1. CsMnCl4 [R-3]: DFT-PBE magnetization M 0.67 Bohr magnetons per atom
2. SrGaSn [P63/mmc]: r2SCAN+rVV10 magnetization M 0.00 Bohr magnetons per atom
3. EuOs2As2 [I4/mmm]: DFT-r2SCAN magnetization M 1.37 Bohr magnetons per atom
4. KI [Fm-3m]: DFT-PBE magnetization M 0.00 Bohr magnetons per atom